First-principles data

We ran PBEsol on HfLi$_2$Ba$_2$S$_5$ in C2/m and found that its bulk modulus B is 46 GPa. We ran PET-MAD-S 1.6 (machine-learned potential) on IrSb in Fm-3m and found that its bulk modulus B is 130 GPa. We ran Stillinger-Weber (force field) on Zn$_2$HgCdTe$_4$ in Cm and found that its bulk modulus B is 48 GPa. When GaIr$_2$Fe$_4$Si in P-4m2 is calculated with PBEsol, the bulk modulus B is 240 GPa. When PbTe$_2$ in Pa-3 is calculated with PET-OMat-S (machine-learned potential), the bulk modulus B is 29 GPa. When CuNb$_7$ in I4/mmm is calculated with PET-OMat-S (machine-learned potential), the bulk modulus B is 160 GPa. We ran r2SCAN on NiNb$_2$Sb in P2$_1$/m (cell parameters taken from Nb$_2$NiAs) and found that its bulk modulus B is 282 GPa. We ran PET-OMat-S (machine-learned potential) on GaAl$_2$Zn$_3$Rh$_6$ in Cmmm and found that its bulk modulus B is 176 GPa. When Pt$_3$OsY$_2$Si$_4$ in P-4m2 is calculated with r2SCAN, the bulk modulus B is 180 GPa. We ran r2SCAN on La2S2Te in P-3m1 and found that its bulk modulus B is 57 GPa. When Ti2PSn in P63/mmc is calculated with LDA, the bulk modulus B is 124 GPa. When AgPd$_2$Sr$_2$ in C2/c is calculated with PBEsol, the bulk modulus B is 58 GPa. When Pb2AsP in Amm2 is calculated with PET-MAD-S 1.6 (machine-learned potential), the bulk modulus B is 45 GPa. When Ga$_5$N$_4$As in R3m is calculated with PET-MAD-S 1.6 (machine-learned potential), the bulk modulus B is 146 GPa. When Al$_4$CuRh in C2/m is calculated with PET-OMat-S (machine-learned potential), the bulk modulus B is 125 GPa. When HfSSe in P6$_3$mc is calculated with r2SCAN+rVV10, the bulk modulus B is 37 GPa. When Ta$_3$As$_4$ in I4/mmm is calculated with MACE-MPA-0 (machine-learned potential), the bulk modulus B is 163 GPa. We ran PET-MAD-S 1.6 (machine-learned potential) on α-quartz GeO$_2$ and found that its bulk modulus B is 39 GPa. In experiments on GeO2 (P3121), the bulk modulus is 39.1 GPa (α-quartz). When Au$_6$MnTi in C2/m is calculated with PBEsol, the bulk modulus B is 167 GPa. We ran r2SCAN on Ag$_7$Ir in Fm-3m and found that its bulk modulus B is 127 GPa. When AuSr$_2$P in R3m (cell parameters taken from Ba$_2$AuP) is calculated with LC-ωPBE+SOC, the bulk modulus B is 14 GPa. When Cu$_4$Pd$_3$Rh in I4/mmm is calculated with r2SCAN, the bulk modulus B is 181 GPa. We ran r2SCAN on FeLuNO in P4/mmm and found that its bulk modulus B is 167 GPa. When Ga$_3$PAsSb in P3m1 is calculated with PET-OMat-S (machine-learned potential), the bulk modulus B is 55 GPa.